Calculated properties

With optPBE-vdW, we obtain for TiHfCN (space group C2/m) a density of states within about 0.4 eV of the Fermi level of 0.314 states/eV per atom.

Calculations on BaPbTi2O6 (space group P4mm) (periodic 1/1 multilayer) with mBEEF (remark: doubtful: it relaxed to a cell whose proportions differ from the given one's by over 8%) yield an onset of strong absorption (10 per μm) of 3.602 eV, a reflectance at 589 nm of 18.15 %, a refractive index at 589 nm of 2.485, an extinction coefficient at 589 nm of 0.000, a refractive index at 193 nm of 2.525 and an extinction coefficient at 193 nm of 1.566.

With MACE-MPA-0 (machine-learned potential), we obtain for LaIr2AsSi (space group I4mm) a formation energy of -0.91 eV per atom.

Calculations on zircon-type gadolinium vanadate with HSE06+BSE (remark: doubtful) yield a binding energy of the lowest direct exciton of 1.347 eV and a refractive index at 589 nm with excitons of 2.147.

With r2SCAN, we obtain for Sc4AuCuAgCd (space group R3m) (periodic 1/1 multilayer) a volume of 19.5 Å³ per atom.

Calculations on MoPt3 (space group Pm-3m) with HSE06 yield a magnetic moment of 0.54 μB per atom.

Calculations on RbCuC2 (space group P4/mmm) with N12-SX yield a theoretical band gap of 2.91 eV.

Calculations on Ga2BiSb (space group P-4m2) (periodic 2/2 multilayer) with HSE06 yield a theoretical band gap of 0.00 eV.

Calculations on Zr4TeSSe6 (space group Pm) with rev-vdW-DF2 yield a formation energy of -1.34 eV per atom.

With SCAN, we obtain for V2CrAl (space group P42/mmc) a density of states within about 0.4 eV of the Fermi level of 1.162 states/eV per atom.

With EAM (force field), we obtain for TaPdPtNi (space group P4/nmm) (periodic 1/1 multilayer) (remark: doubtful: it relaxed to a cell whose proportions differ from the given one's by over 8%) a bulk modulus of 207 GPa.

Calculations on LaCo (space group P63/mmc) with WC (remark: doubtful: it includes the strain energy of another functional's geometry) yield a formation energy of 0.04 eV per atom.

Calculations on Co2NiPdSi4 (space group P1) (periodic 2/2 multilayer) with r2SCAN yield a formation energy of -0.38 eV per atom.

With r2SCAN, we obtain for Pt2B (space group Pnnm) a density of 16.95 g/cm³, a mean distance to the nearest neighbour of 2.156 Å, a lattice constant a of 4.248 Å, a lattice constant b of 5.634 Å, a lattice constant c of 3.281 Å and a mean distance from Pt to its 3 nearest neighbours of 2.162 Å.

Calculations on SrCaMo2O8 (space group I-4) (periodic 1/1 multilayer) with r2SCAN yield a volume of 13.8 Å³ per atom.

With HISS, we obtain for Sc6Ru4FeCo (space group Pmmm) (periodic 1/1 multilayer) a magnetic moment of 0.24 μB per atom.